{"compound": "In6AlAsSb6", "space_group": "Imm2", "method": "r²SCAN", "ρ_calc [g/cm^3]": 5.428, "mean NN distance [Å]": 2.744, "lattice parameter a [Å]": 4.551, "b lattice parameter [Å]": 31.96, "lattice constant c [Å]": 6.399, "mean interatomic distance between indium and its 4 nearest neighbouring atoms [Å]": 2.812}
{"compound": "LaCuS2 (lanthanum copper sulfide)", "space_group": "P-421m", "method": "r²SCAN", "ρ_calc [g/cm^3]": 4.755, "mean NN distance [Å]": 2.536, "lattice parameter a [Å]": 6.407, "lattice constant c [Å]": 4.535, "average La-site bond length (6 nearest neighbors) [Å]": 2.867, "observed": "LaCuS2 (monoclinic, P21/c): density = 5.3 g/cm³ (single crystal, X-ray density)"}
{"compound": "ordered In0.5Ga0.5As", "space_group": "Pmm2", "method": "PBEsol", "ρ_calc [g/cm^3]": 6.751, "mean NN distance [Å]": 2.755, "lattice parameter a [Å]": 5.324, "b lattice parameter [Å]": 5.333, "lattice constant c [Å]": 2.897, "average As-site bond length (6 nearest neighbors) [Å]": 2.803}
{"compound": "ZrTiLiIn", "space_group": "P4mm", "method": "PBEsol", "ρ_calc [g/cm^3]": 5.915, "mean NN distance [Å]": 2.796, "lattice parameter a [Å]": 3.311, "lattice constant c [Å]": 6.678, "average Li-site bond length (12 nearest neighbors) [Å]": 2.945}
{"compound": "Cs2ThSnS4 (cesium thorium tin sulfide)", "space_group": "P2/m", "method": "r²SCAN", "ρ_calc [g/cm^3]": 4.867, "mean NN distance [Å]": 2.994, "lattice parameter a [Å]": 7.441, "b lattice parameter [Å]": 4.268, "lattice constant c [Å]": 8.359, "conventional-cell β [degrees]": 106.8}
{"compound": "fcc Au", "system": "[110] axis strained uniaxially by +3%", "method": "r²SCAN", "ρ_calc [g/cm^3]": 18.56, "mean NN distance [Å]": 2.905, "shortest Au–neighbor distance in the first coordination shell [Å]": 2.905, "longest Au–X distance (X = first-shell neighbor) [Å]": 3.004, "mean transverse normal strain [%]": -1.214, "observed": "unstrained Au (native gold, Fm-3m): density = 19.3 g/cm³"}
{"compound": "VNi5", "space_group": "Cmmm", "method": "r²SCAN", "ρ_calc [g/cm^3]": 8.905, "mean NN distance [Å]": 2.446, "lattice parameter a [Å]": 3.498, "b lattice parameter [Å]": 10.40, "lattice constant c [Å]": 3.530, "average V-site bond length (12 nearest neighbors) [Å]": 2.466}
{"compound": "Ba-Au compound BaAu", "space_group": "R-3m", "method": "r²SCAN", "ρ_calc [g/cm^3]": 6.681, "mean NN distance [Å]": 3.116, "lattice parameter a [Å]": 4.877, "lattice constant c [Å]": 24.21, "average Au-site bond length (3 nearest neighbors) [Å]": 2.816}
{"compound": "CuTe", "space_group": "P42/mnm", "method": "r²SCAN", "ρ_calc [g/cm^3]": 6.303, "mean NN distance [Å]": 2.535, "lattice parameter a [Å]": 6.844, "lattice constant c [Å]": 4.301, "average Cu-site bond length (4 nearest neighbors) [Å]": 2.538, "observed": "CuTe (orthorhombic, Pmmn): density = 7.09 g/cm³ (298 K)"}
{"compound": "ScHf3N4", "space_group": "Cmmm", "method": "PBEsol", "ρ_calc [g/cm^3]": 11.68, "mean NN distance [Å]": 2.242, "lattice parameter a [Å]": 6.355, "b lattice parameter [Å]": 8.969, "lattice constant c [Å]": 3.175, "average Hf-site bond length (6 nearest neighbors) [Å]": 2.244}
{"compound": "Mn-Fe-In compound MnFeIn2", "space_group": "Fm-3m", "method": "r²SCAN", "ρ_calc [g/cm^3]": 8.207, "mean NN distance [Å]": 2.818, "lattice parameter a [Å]": 6.507, "average In-site bond length (8 nearest neighbors) [Å]": 2.818}
{"compound": "Na3LiBe2S4 (sodium lithium beryllium sulfide)", "space_group": "Cm", "method": "r²SCAN", "ρ_calc [g/cm^3]": 2.105, "mean NN distance [Å]": 2.363, "lattice parameter a [Å]": 12.39, "b lattice parameter [Å]": 5.450, "lattice constant c [Å]": 5.900, "conventional-cell β [degrees]": 118.4}
{"compound": "ZrPd", "space_group": "Cmcm", "method": "r²SCAN", "ρ_calc [g/cm^3]": 8.617, "mean NN distance [Å]": 2.800, "lattice parameter a [Å]": 3.374, "b lattice parameter [Å]": 10.41, "lattice constant c [Å]": 4.339, "average Pd-site bond length (9 nearest neighbors) [Å]": 2.842}
{"compound": "YFI2", "space_group": "P63/mmc", "method": "HSE06+D3", "ρ_calc [g/cm^3]": 5.238, "mean NN distance [Å]": 2.769, "lattice parameter a [Å]": 4.074, "lattice constant c [Å]": 15.95, "average I-site bond length (6 nearest neighbors) [Å]": 3.185}
{"compound": "NaBiZr2O6", "space_group": "R3", "method": "HSE06", "ρ_calc [g/cm^3]": 6.214, "mean NN distance [Å]": 2.111, "lattice parameter a [Å]": 5.725, "average Zr-site bond length (6 nearest neighbors) [Å]": 2.107}
{"compound": "ZrAgSi (zirconium silver silicide)", "space_group": "P-6m2", "method": "r²SCAN", "ρ_calc [g/cm^3]": 7.184, "mean NN distance [Å]": 2.660, "lattice parameter a [Å]": 4.331, "lattice constant c [Å]": 3.232, "average Si-site bond length (3 nearest neighbors) [Å]": 2.501}
{"compound": "LiYSeTe", "space_group": "P3m1", "method": "r²SCAN", "ρ_calc [g/cm^3]": 4.427, "mean NN distance [Å]": 2.663, "lattice parameter a [Å]": 4.289, "lattice constant c [Å]": 7.121, "average Y-site bond length (6 nearest neighbors) [Å]": 2.986}
{"compound": "Ta2VN3 (tantalum vanadium nitride)", "space_group": "P-62c", "method": "r²SCAN", "ρ_calc [g/cm^3]": 11.78, "mean NN distance [Å]": 2.050, "lattice parameter a [Å]": 5.119, "lattice constant c [Å]": 5.651, "average V-site bond length (6 nearest neighbors) [Å]": 2.115}
{"compound": "Ca-Cd-Pd-Pt compound CaCd2PdPt", "space_group": "Cmcm", "method": "r²SCAN", "ρ_calc [g/cm^3]": 8.759, "mean NN distance [Å]": 2.765, "lattice parameter a [Å]": 5.891, "b lattice parameter [Å]": 12.36, "lattice constant c [Å]": 5.900, "average Cd-site bond length (8 nearest neighbors) [Å]": 2.852}
{"compound": "ZrS2 (zirconium sulfide)", "space_group": "P63mc", "method": "r2SCAN+rVV10", "ρ_calc [g/cm^3]": 3.718, "mean NN distance [Å]": 2.565, "lattice parameter a [Å]": 3.677, "lattice constant c [Å]": 11.85, "average Zr-site bond length (6 nearest neighbors) [Å]": 2.566, "observed": "ZrS2 (hexagonal, P-3m1): density = 3.87 g/cm³"}
{"compound": "LiAlS2 (lithium aluminum sulfide)", "space_group": "P3m1", "method": "HSE06", "ρ_calc [g/cm^3]": 2.380, "mean NN distance [Å]": 2.389, "lattice parameter a [Å]": 3.517, "lattice constant c [Å]": 6.388, "average Li-site bond length (4 nearest neighbors) [Å]": 2.425}
{"compound": "V5Ag", "space_group": "Cmmm", "method": "r²SCAN", "ρ_calc [g/cm^3]": 7.237, "mean NN distance [Å]": 2.478, "lattice parameter a [Å]": 4.466, "b lattice parameter [Å]": 12.28, "lattice constant c [Å]": 3.035, "average Ag-site bond length (14 nearest neighbors) [Å]": 2.840}
{"compound": "K2NaIBr2", "space_group": "Immm", "method": "HSE06", "ρ_calc [g/cm^3]": 2.979, "mean NN distance [Å]": 3.234, "lattice parameter a [Å]": 4.666, "b lattice parameter [Å]": 6.583, "lattice constant c [Å]": 14.08, "mean interatomic distance between iodine and its 6 nearest neighbouring atoms [Å]": 3.398}
{"compound": "SrNiGeZn2", "space_group": "Cmcm", "method": "r²SCAN", "ρ_calc [g/cm^3]": 6.195, "mean NN distance [Å]": 2.549, "lattice parameter a [Å]": 6.149, "b lattice parameter [Å]": 9.959, "lattice constant c [Å]": 6.123, "average Ge-site bond length (5 nearest neighbors) [Å]": 2.583}